Computed values

formula & space group & case & method & remark & result \\
\hline
Zr$_2$TiNi$_4$Sb$_4$ & I-42m & neutral antisite titanium on the nickel sublattice (Ti$_{Ni}$), relative to the pure elements, supercell of 33 atoms & PBEsol & - & defect formation enthalpy ΔH$_f$ 0.57 eV \\
MgAuF$_5$ & P-1 & silver on the magnesium site (Ag$_{Mg}$), sublattice concentration 1/4 & PBEsol+U & - & net spin magnetic moment per cell 1 μB; maximum local spin moment 0.543 μB \\
Rh$_2$NiGa$_3$ & P4/mmm & neutral vacancy on the rhodium sublattice (V$_{Rh}$), relative to the pure elements, supercell of 24 atoms & r2SCAN & - & defect formation enthalpy ΔH$_f$ 1.31 eV \\
Cu7GaSi2 & I4/mmm & (100) surface, 5.9 Å film & LDA & - & workfunction 4.87 eV \\
AgSnBi(11-20) slab & R-3m & 9.0 Å thin film & r2SCAN+SOC & - & average DOS within approximately ±0.2 eV of the Fermi level 0.445 states/eV per atom \\
Ta$_5$Mn$_4$Fe(110) slab & P4/mmm & 4.3 Å thin film & HSE06 & doubtful & net magnetic moment μ 0.78 μ_B/atom \\
ZrTiFe2Ir2Al2 & P-4m2 & neutral Ir vacancy, 32-atom cell, from the pure elements & MS1 & doubtful: it includes the strain energy of another functional's geometry & defect formation enthalpy ΔH$_f$ 4.23 eV \\
Ti$_5$Mo$_3$N$_4$ & Pmm2 & niobium on the molybdenum site (Nb$_{Mo}$) (site 1 of 3), sublattice concentration 1/6 & HSE06 & - & ΔE$_{sub}$ -0.85 eV \\
ordered Rb$_{0.5}$K$_{0.5}$C & Pnma & barium on the rubidium site (Ba$_{Rb}$), sublattice concentration 1/8 & r2SCAN+rVV10 & - & computed largest spacing between adjacent energy levels near the Fermi level 3.325 eV; computed energy gap between occupied and unoccupied states 0.159 eV \\
Co$_3$Al$_2$Si(110) slab & P4/mmm & 3.9 Å thin film & HSE06 & doubtful & spin polarisation of the electronic states near the Fermi level 13.05 % \\
calcium hafnate(11-20) slab & R-3 & 11.0 Å thin film & r2SCAN+D3(BJ)-ATM & - & E$_{surf}$ 1.52 J m-2 \\
D019 MoCo$_3$ & - & iridium on the molybdenum site (Ir$_{Mo}$), sublattice concentration 1/6 & r2SCAN & - & average DOS within approximately ±0.4 eV of the Fermi level 0.807 states/eV per atom; spin polarisation of the electronic states near the Fermi level -1.11 %; net spin magnetic moment per cell 15.16 μB; maximum local spin moment 1.089 μB \\
KCNSe & P21/c & (010) surface, 11.2 Å film & r2SCAN+D3(BJ)-ATM & - & E$_{surf}$ 0.20 J m-2 \\
CsHO & Pnma & - & r2SCAN+rVV10 & - & computed largest spacing between adjacent energy levels near the Fermi level 4.391 eV; computed energy gap between occupied and unoccupied states 4.391 eV \\
ordered In$_{0.25}$Ga$_{0.75}$P & Amm2 & nitrogen on the phosphorus site (N$_{P}$) (next to 4 Ga), sublattice concentration 1/16 & PBEsol & - & computed energy gap between occupied and unoccupied states 0.172 eV \\
ZnGa$_2$GeO$_6$ & P-3m1 & selenium on the oxygen site (Se$_{O}$) (next to 3 Ga), sublattice concentration 1/24 & PBEsol & - & computed energy gap between occupied and unoccupied states 0.000 eV \\